[r²SCAN] CuPdSc (space group Cmcm, orthorhombic): density of states within about 0.2 eV of the Fermi level = 0.677 states/eV per atom